{"formula": "MoRb₂As₂O₉", "sg": "P-1, no. 2", "xc": "r²SCAN with spin–orbit coupling", "valence spin splitting [meV]": 0.00, "valence spin splitting coefficient α [eV Å]": 0.00, "conduction spin splitting [meV]": 0.00, "conduction spin splitting coefficient α [eV Å]": 0.00}
{"formula": "C5H5AgN2O4", "sg": "C2/c", "xc": "r²SCAN with spin–orbit coupling", "valence spin splitting [meV]": 0.00, "valence spin splitting coefficient α [eV Å]": 0.00, "conduction spin splitting [meV]": 0.00, "conduction spin splitting coefficient α [eV Å]": 0.00}
{"formula": "C₆H₈B₂O₄", "sg": "P-1, no. 2", "xc": "r²SCAN with spin–orbit coupling", "valence spin splitting [meV]": 0.00, "valence spin splitting coefficient α [eV Å]": 0.00, "conduction spin splitting [meV]": 0.00, "conduction spin splitting coefficient α [eV Å]": 0.00}
{"formula": "ScAg₂F₅", "sg": "Pnma, no. 62", "xc": "r²SCAN with spin–orbit coupling", "valence spin splitting [meV]": 0.00, "valence spin splitting coefficient α [eV Å]": 0.00, "conduction spin splitting [meV]": 0.00, "conduction spin splitting coefficient α [eV Å]": 0.00}
{"formula": "Ba2TiTe4", "sg": "P21/m", "xc": "r²SCAN with spin–orbit coupling", "valence spin splitting [meV]": 0.00, "valence spin splitting coefficient α [eV Å]": 0.00, "conduction spin splitting [meV]": 0.00, "conduction spin splitting coefficient α [eV Å]": 0.00}
{"formula": "Sn₂Mg₂KRb₃", "sg": "Pm, no. 6", "xc": "r²SCAN with spin–orbit coupling", "valence spin splitting [meV]": 0.00, "conduction spin splitting [meV]": 7, "conduction spin splitting coefficient α [eV Å]": 0.25}
{"formula": "Ca₂SrN₂", "sg": "P-3m1, no. 164", "xc": "r²SCAN with spin–orbit coupling", "valence spin splitting [meV]": 0.00, "valence spin splitting coefficient α [eV Å]": 0.00, "conduction spin splitting [meV]": 0.00, "conduction spin splitting coefficient α [eV Å]": 0.00}
{"formula": "C₁₀H₁₂BN₃O₂", "sg": "Pc, no. 7", "xc": "r²SCAN with spin–orbit coupling", "valence spin splitting [meV]": 0.00, "conduction spin splitting [meV]": 0.00}
{"formula": "Sn₂BaF₁₀", "sg": "C2/c, no. 15", "xc": "r²SCAN with spin–orbit coupling", "valence spin splitting [meV]": 0.00, "valence spin splitting coefficient α [eV Å]": 0.00, "conduction spin splitting [meV]": 0.00, "conduction spin splitting coefficient α [eV Å]": 0.00}
{"formula": "CaCl2", "sg": "Pbca", "xc": "r²SCAN with spin–orbit coupling", "valence spin splitting [meV]": 0.00, "valence spin splitting coefficient α [eV Å]": 0.00, "conduction spin splitting [meV]": 0.00, "conduction spin splitting coefficient α [eV Å]": 0.00}
{"formula": "Zr3O3N2", "sg": "Cmcm", "xc": "r²SCAN with spin–orbit coupling", "valence spin splitting [meV]": 0.00, "valence spin splitting coefficient α [eV Å]": 0.00, "conduction spin splitting [meV]": 0.00, "conduction spin splitting coefficient α [eV Å]": 0.00}
{"formula": "Ca3PN", "sg": "Pnma", "xc": "r²SCAN with spin–orbit coupling", "valence spin splitting [meV]": 0.00, "valence spin splitting coefficient α [eV Å]": 0.00, "conduction spin splitting [meV]": 0.00, "conduction spin splitting coefficient α [eV Å]": 0.00}
{"formula": "NaLuPdO3", "sg": "C2/m", "xc": "r²SCAN with spin–orbit coupling", "valence spin splitting [meV]": 0.00, "valence spin splitting coefficient α [eV Å]": 0.00, "conduction spin splitting [meV]": 0.00, "conduction spin splitting coefficient α [eV Å]": 0.00}
{"formula": "ZrCs₂I₄Br₂", "sg": "C2/m, no. 12", "xc": "r²SCAN with spin–orbit coupling", "valence spin splitting [meV]": 0.00, "valence spin splitting coefficient α [eV Å]": 0.00, "conduction spin splitting [meV]": 0.00, "conduction spin splitting coefficient α [eV Å]": 0.00}
{"formula": "ZnKP", "sg": "P6₃/mmc, no. 194", "xc": "r²SCAN with spin–orbit coupling", "valence spin splitting [meV]": 0.00, "valence spin splitting coefficient α [eV Å]": 0.00, "conduction spin splitting [meV]": 0.00, "conduction spin splitting coefficient α [eV Å]": 0.00}
{"formula": "Rb₂H₆TeO₁₀S", "sg": "P2₁/c, no. 14", "xc": "r²SCAN with spin–orbit coupling", "valence spin splitting [meV]": 0.00, "valence spin splitting coefficient α [eV Å]": 0.00, "conduction spin splitting [meV]": 0.00, "conduction spin splitting coefficient α [eV Å]": 0.00}